Sc2SeS2 (Pm) by r²SCAN+D3(BJ)-ATM -> formation energy -2.15 eV/atom
KSnP (R3m) by MACE-MPA-0 (machine-learned potential) -> formation energy -0.38 eV/atom
CaIn4Sb2 (R-3m) by HSE06 -> formation energy -0.15 eV/atom
Ba2Cd2Au4ZnCu (C222) by PBEsol -> formation energy -0.40 eV/atom
TiCoAl5 (P4/mmm) by mBEEF -> formation energy -0.45 eV/atom
ordered KI0.25Cl0.25Br0.5 (I-4) by PBEsol -> formation energy -1.72 eV/atom
delafossite CuAlO2 (R-3m) by AM05 (remark: doubtful: it includes the strain energy of another functional's geometry) -> formation energy -2.06 eV/atom
Al2Ga2GeO8 (C2/m) by PBEsol -> formation energy -2.31 eV/atom
YPSe4 (P-1) by r²SCAN+rVV10 (remark: doubtful: it includes the strain energy of another functional's geometry) -> formation energy -0.99 eV/atom
AcScSeO6 (P312) by r2SCAN -> formation energy -2.46 eV/atom
BaGaAs (P3m1) by PET-OMAD-S (machine-learned potential) -> formation energy -0.72 eV/atom
MgPt2Al (P4/mmm) by LDA -> formation energy -0.94 eV/atom